First-principles data

[r2SCAN] Ti-Ag compound Ti5Ag4 (space group No. 156): ΔEf = 0.04 eV atom⁻¹
[HSE06] LuAgV2O7 (lutetium silver vanadium oxide) (space group No. 5): ΔEf = -2.48 eV atom⁻¹
[r2SCAN] TaGa2 (space group I4/mmm): ΔEf = 0.04 eV atom⁻¹
[r2SCAN+rVV10] ScTiAsP (space group No. 129): ΔEf = -1.36 eV atom⁻¹
[r2SCAN+rVV10] Li29MgZnO(CN2)15(NH2) (space group P1): ΔEf = -0.77 eV atom⁻¹
[r2SCAN+rVV10] RbTa7Mo2N10 (rubidium tantalum molybdenum nitride) (space group No. 38): ΔEf = -1.16 eV atom⁻¹
[r2SCAN] Cu-Au-Zn compound Cu2AuZn3 (space group No. 71): ΔEf = -0.14 eV atom⁻¹
[r2SCAN] Ti6AlGe (titanium aluminum germanide) (space group No. 187): ΔEf = -0.36 eV atom⁻¹
[r2SCAN+rVV10] GdSc22AlTe12S24 (space group Pm): ΔEf = -1.89 eV atom⁻¹
[HSE06] ZnMnO2 (zinc manganese oxide) (space group No. 122): ΔEf = -1.72 eV atom⁻¹
[r2SCAN] CdSb2O6 (space group P312): ΔEf = -1.53 eV atom⁻¹
[r2SCAN] Li-Ru-Al compound LiRuAl2 (space group No. 225): ΔEf = -0.51 eV atom⁻¹
[PBEsol] Ca15PbHfO3(SeO3)15 (space group P1): ΔEf = -1.96 eV atom⁻¹
[r2SCAN+rVV10] PbSnTa2S4 (space group R3m): ΔEf = -0.92 eV atom⁻¹
[r2SCAN+rVV10] Li7BiS2 (space group I41/amd): ΔEf = -1.07 eV atom⁻¹
[HSE06] Ag2CdGeS4 (space group No. 33): ΔEf = -0.46 eV atom⁻¹